DFT (LDA) predicts that MgZnInSn (space group P3m1) has a formation energy per atom of 0.0 eV per atom.

optB86b-vdW predicts that La₂ScSn₂ (space group Immm) has a theoretical bandgap energy of 0.0 eV.

TPSSh gives Mg3ZnSe4 (space group Cmmm) a theoretical bandgap energy of 1.2 eV.

PET-OMat-S (machine-learned potential) gives Ag₃Zn (space group I4/mmm) a minimum optical phonon frequency ω_min at the Γ point (imaginary modes negative) of 80.86 cm⁻¹.

MACE-MPA-0 (machine-learned potential) predicts that Cd₇Sn (space group Fm3̄m) has a minimum optical phonon frequency ω_min at the Γ point (imaginary modes negative) of 27.73 cm⁻¹.

DFT (PBEsol) gives NbGaF6 (space group P312) (+0.8% biaxial strain in the (0001) plane) an E_strained − E_unstrained of 0.055 meV per atom and a mean in-plane stress σ∥ (positive = tensile) of 0.056 GPa.

DFT (r2SCAN) gives Li₂ZnGeTe₄ (space group I4̄2m) a conduction-band effective mass of 0.25 m₀.

mBEEF predicts that kesterite Ag₂ZnSiS₄ has a formation energy per atom of -0.6 eV per atom.